Calculated properties

Compound & Symmetry & System & Functional & Remark & Result \\
\hline
RaF2(1 1 0) & Fm-3m & 6.7 Å film & r2SCAN+D4+SOC & - & ionization potential (IP) 6.24 eV \\
MgFeBi2O6 & R3 & - & DFT-PBEsol & - & electronic DOS in a window of about ±0.4 eV centered on the Fermi energy 0.335 states/eV per atom; near-E_F spin polarization -98.24 %; largest on-site spin moment 1.544 μ_B \\
Co2Pd3Ni4 & C2/m & - & EAM (force field) & - & shear modulus (VRH average) 51.04 GPa; aggregate Young's modulus Y (VRH) 138.2 GPa; ν_VRH 0.354; aggregate compressional wave velocity V_P 4.770 km/s; transverse sound velocity v_t of the polycrystalline aggregate 2.267 km/s; θ_D from the mean sound velocity 327.3 K \\
Y2ScZr3N6(0 1 0) & C2/m & 4.9 Å film & DFT-HSE06 & - & electronic DOS in a window of about ±0.2 eV centered on the Fermi energy 0.303 states/eV per atom \\
Co2AlSi2 & P-3m1 & - & DFT-PBEsol & - & ΔE_f -0.62 eV/atom \\
Sr3PSb & Pmmn & - & DFT-r2SCAN & - & mass per unit volume 3.999 g/cm³; avg. NN distance r_NN 3.129 Å; lattice parameter along the a axis 4.736 Å; unit-cell parameter b 7.544 Å; lattice constant c 9.661 Å; average distance d_avg from P to the 7 nearest atoms 3.119 Å \\
La2Pd2AlGa3Ge2 & C2 & - & mBEEF & - & electronic DOS in a window of about ±0.4 eV centered on the Fermi energy 0.267 states/eV per atom \\
InMnF3(1 0 0) & Ama2 & 8.1 Å film & HSEsol & not the ground state & E_vac − E_CBM 2.50 eV \\
Pt5In2Ga & Pbam & - & PET-OMat-S (machine-learned potential) & - & mean atomic volume 16.7 Å3/atom \\
Cs2SrZn2S4 & C2/m & - & DFT-PBEsol & doubtful & direction-averaged hole mass m_h (harmonic mean) 0.818 m_e \\
RbScCr2O8 & C2/m & - & GW (G₀W₀@r2SCAN) & - & calculated widest gap in the density of states around E_F 4.966 eV; calculated electronic gap between occupied and empty levels 4.966 eV \\
CaMgYZn & P4mm & (110) surface, 10.1 Å film & DFT-HSE06 & - & calculated energy gap 0.00 eV \\